First-principles data

compound  symmetry  theory  remark  mixing energy relative to RbRuO3 and RbFeO3 in the R-3m structure [meV/atom]
Rb2FeRuO6  R3m  r2SCAN  doubtful: the cell and its end members may not have kept one structure  -59.85